Sn3SiC4 (P-43m, no. 215), neutral vacant C site, 32-atom simulation cell, with respect to the elemental phases
functional: MACE-MPA-0 (machine-learned potential)
formation energy E_f: 0.29 eV